First-principles data

Zr28Ti8In8Pb5SnC20Bi6Te (Cm, #8), (001) face by the study of adsorption in BEEF-vdW (on RPBE's structures) -> spread of the adsorption energy of H over BEEF-vdW's ensemble 0.14 eV, spread of the adsorption energy of OH over BEEF-vdW's ensemble 0.23 eV, spread of the adsorption energy of H less that of OH over BEEF-vdW's ensemble 0.12 eV
Co2NiGe3 (Pnma), (011) surface, slab: large by the study of adsorption in BEEF-vdW (on RPBE's structures) -> spread of the adsorption energy of H over BEEF-vdW's ensemble 0.09 eV, spread of the adsorption energy of Cl over BEEF-vdW's ensemble 0.10 eV, spread of the adsorption energy of H less that of Cl over BEEF-vdW's ensemble 0.12 eV
Ti2ZnN (Cmcm, #63), (010) face by the study of adsorption in BEEF-vdW (on RPBE's structures) -> spread of the adsorption energy of H over BEEF-vdW's ensemble 0.08 eV
Hf3Sn2N2 (R-3m), (0001) surface, slab: large by the study of adsorption in BEEF-vdW (on RPBE's structures) -> spread of the adsorption energy of H over BEEF-vdW's ensemble 0.08 eV
Y4InBi3As (P4/nmm, #129), (001) face, slab: large by the study of adsorption in BEEF-vdW (on RPBE's structures) -> spread of the adsorption energy of H over BEEF-vdW's ensemble 0.17 eV, spread of the adsorption energy of CO over BEEF-vdW's ensemble 0.15 eV, spread of the adsorption energy of H less that of CO over BEEF-vdW's ensemble 0.14 eV
NiRhAs (P4/nmm), (111) surface, slab: large by the study of adsorption in BEEF-vdW (on RPBE's structures) -> spread of the adsorption energy of H over BEEF-vdW's ensemble 0.08 eV, spread of the adsorption energy of S over BEEF-vdW's ensemble 0.16 eV, spread of the adsorption energy of H less that of S over BEEF-vdW's ensemble 0.13 eV
Cu3AsTe4 (I-42m, #121), (102) face, slab: large by the study of adsorption in BEEF-vdW (on RPBE's structures) -> spread of the adsorption energy of H over BEEF-vdW's ensemble 0.08 eV, spread of the adsorption energy of CO over BEEF-vdW's ensemble 0.14 eV, spread of the adsorption energy of H less that of CO over BEEF-vdW's ensemble 0.15 eV
Cu3AuZn2 (C2/m, #12), (100) face, slab: large by the study of adsorption in BEEF-vdW (on RPBE's structures) -> spread of the adsorption energy of H over BEEF-vdW's ensemble 0.08 eV, spread of the adsorption energy of CO over BEEF-vdW's ensemble 0.11 eV, spread of the adsorption energy of H less that of CO over BEEF-vdW's ensemble 0.06 eV